rhombohedral platinum monoboride (PtB) (R-3m, #166), Pd_Pt defect, 1 in every 14 substituted by r2SCAN+rVV10 => density of electronic states g(E) within roughly 0.4 eV on either side of the Fermi level 0.201 states/eV per atom
L12-ordered Fe3Pd by DFT (r2SCAN) => density of electronic states g(E) within roughly 0.4 eV on either side of the Fermi level 0.888 states/eV per atom, spin polarization near the Fermi level -72.16 %, highest spin moment of any atom 3.076 μ_B, orbital magnetic moment of the most magnetic element 0.045 μ_B
cubic Sr2ZrAlO6 (Fm-3m, #225) by rev-vdW-DF2 => density of electronic states g(E) within roughly 0.4 eV on either side of the Fermi level 0.471 states/eV per atom
rhombohedral LaY4Se5 (R-3m, #166), V_Y[0] defect (site 1 of 2), simulation box of 30 atoms by hybrid DFT (HSE06) => density of electronic states g(E) within roughly 0.4 eV on either side of the Fermi level 0.377 states/eV per atom
hexagonal HfZrMoN3 (P63mc, #186), V_N[0] defect (next to 3 Hf and 3 Zr), simulation box of 48 atoms by hybrid DFT (HSE06) => density of electronic states g(E) within roughly 0.4 eV on either side of the Fermi level 0.422 states/eV per atom
tetragonal Mg12In3Bi (P4/mmm, #123), C_i[0] defect, simulation box of 32 atoms by DFT (r2SCAN) (remark: doubtful) => density of electronic states g(E) within roughly 0.4 eV on either side of the Fermi level 0.362 states/eV per atom
tetragonal Sc3CoIn2 (P4/mmm, #123) by DFT (PBEsol) => density of electronic states g(E) within roughly 0.4 eV on either side of the Fermi level 0.643 states/eV per atom, spin polarization near the Fermi level -7.42 %, highest spin moment of any atom 0.720 μ_B
cubic ZrNi4Ag (F-43m, #216), Cu_Ag defect, 1 in every 4 substituted by DFT (PBEsol) => density of electronic states g(E) within roughly 0.4 eV on either side of the Fermi level 0.753 states/eV per atom
monoclinic AgZn4 (C2/m, #12) by r2SCAN+D4 => density of electronic states g(E) within roughly 0.4 eV on either side of the Fermi level 0.265 states/eV per atom
tetragonal NbIr3AlSi (I4/mmm, #139) by DFT (r2SCAN) => density of electronic states g(E) within roughly 0.4 eV on either side of the Fermi level 0.273 states/eV per atom, energy relative to the composition-weighted average of NbIr3Al2 and NbIr3Si2 in their P4/mmm forms -39.33 meV atom⁻¹
monoclinic ordered CaHf0.5Zr0.5Sb2 (P2/m, #10) by MS-PBEl => density of electronic states g(E) within roughly 0.4 eV on either side of the Fermi level 0.253 states/eV per atom
La2Rh3AlSi4 (P-4m2) by DFT (PBEsol) => density of electronic states g(E) within roughly 0.4 eV on either side of the Fermi level 0.573 states/eV per atom
triniobium octabromide (Nb3Br8), V_Nb[0] defect in a sheet, simulation box of 33 atoms by rev-vdW-DF2 (remark: doubtful: the average over energy may be far from the value at the Fermi level itself, and can even change the other way) => density of electronic states g(E) within roughly 0.4 eV on either side of the Fermi level 0.296 states/eV per atom
Ca3LaPt8 (P1), neutral Ca vacancy (next to 3 Ca, 1 La and 12 Pt), 36-atom cell by DFT (PBEsol) => density of electronic states g(E) within roughly 0.4 eV on either side of the Fermi level 0.581 states/eV per atom
La2Ag3Cu2 (C2/m) by DFT (LDA) => density of electronic states g(E) within roughly 0.4 eV on either side of the Fermi level 0.634 states/eV per atom
monoclinic CuNi3Sn2Sb (Cm, #8), Ni_Sn[0] defect (6-fold site), simulation box of 35 atoms by DFT (r2SCAN) => density of electronic states g(E) within roughly 0.4 eV on either side of the Fermi level 0.558 states/eV per atom
tetragonal HfMnPd6 (P4/mmm, #123), Li_Pd defect (next to 4 Hf and 8 Pd), 1 in every 24 substituted by DFT (r2SCAN) => density of electronic states g(E) within roughly 0.4 eV on either side of the Fermi level 0.550 states/eV per atom, spin polarization near the Fermi level 2.57 %, net spin magnetisation per cell 18.12 μ_B, highest spin moment of any atom 4.349 μ_B
cubic MgPt7 (Fm-3m, #225) by DFT (PBEsol) => density of electronic states g(E) within roughly 0.4 eV on either side of the Fermi level 1.016 states/eV per atom
cubic ZrRhNiIn (F-43m, #216), V_Rh[0] defect, simulation box of 32 atoms by HSEsol => density of electronic states g(E) within roughly 0.4 eV on either side of the Fermi level 0.564 states/eV per atom
Zr5P2Se4 (C2/m), neutral Se vacancy (3-fold site), 33-atom cell by vdW-DF3-opt1 => density of electronic states g(E) within roughly 0.4 eV on either side of the Fermi level 0.425 states/eV per atom
CaF2-type nickel disilicide, Mg_Si defect, 1 in every 32 substituted by DFT (r2SCAN) (remark: doubtful) => density of electronic states g(E) within roughly 0.4 eV on either side of the Fermi level 0.265 states/eV per atom
Hf2NbPd9 (P4/mmm), neutral Hf vacancy, 24-atom cell by HSE12s => density of electronic states g(E) within roughly 0.4 eV on either side of the Fermi level 0.171 states/eV per atom
tetragonal TaW6Al (P4/mmm, #123), V_Ta[0] defect, simulation box of 32 atoms by HSE12s => density of electronic states g(E) within roughly 0.4 eV on either side of the Fermi level 0.587 states/eV per atom
tetragonal HfZr12Zn3 (P4/mmm, #123), Hf_Zr[0] defect (site 1 of 5), simulation box of 32 atoms by HISS => density of electronic states g(E) within roughly 0.4 eV on either side of the Fermi level 0.756 states/eV per atom
tetragonal MgMnPd6 (I4mm, #107), Mn_Mg[0] defect, simulation box of 32 atoms by r2SCAN+rVV10 => density of electronic states g(E) within roughly 0.4 eV on either side of the Fermi level 0.712 states/eV per atom, spin polarization near the Fermi level -9.97 %, net spin magnetisation per cell 26.02 μ_B, highest spin moment of any atom 4.309 μ_B
hexagonal FeNi7 (P-6m2, #187) by DFT (PBEsol) => density of electronic states g(E) within roughly 0.4 eV on either side of the Fermi level 1.447 states/eV per atom, spin polarization near the Fermi level -59.48 %, highest spin moment of any atom 2.341 μ_B
trigonal niobium hemicarbide (Nb2C) (P-3m1, #164) by r2SCAN+rVV10 => density of electronic states g(E) within roughly 0.4 eV on either side of the Fermi level 0.394 states/eV per atom
HfPdIn2 (P4/mmm) by WC => density of electronic states g(E) within roughly 0.4 eV on either side of the Fermi level 0.430 states/eV per atom
AlSnS2 (R-3m), neutral S-on-Al antisite, 28-atom cell by hybrid DFT (HSE06) => density of electronic states g(E) within roughly 0.4 eV on either side of the Fermi level 0.133 states/eV per atom
tetragonal Nb14FePt (P4/mmm, #123), V_Nb[0] defect (site 3 of 5), simulation box of 32 atoms by DFT (LDA) => density of electronic states g(E) within roughly 0.4 eV on either side of the Fermi level 0.891 states/eV per atom
tetragonal V2CoAl (I4/mmm, #139) by EV93 => density of electronic states g(E) within roughly 0.4 eV on either side of the Fermi level 0.859 states/eV per atom, spin polarization near the Fermi level 2.44 %, highest spin moment of any atom 0.481 μ_B
trigonal Ir5Co9 (P3m1, #156), Au_Ir defect (site 3 of 5), Au doping level: 20% by BLYP => density of electronic states g(E) within roughly 0.4 eV on either side of the Fermi level 1.210 states/eV per atom, spin polarization near the Fermi level -17.64 %, net spin magnetisation per cell 14.79 μ_B, highest spin moment of any atom 1.643 μ_B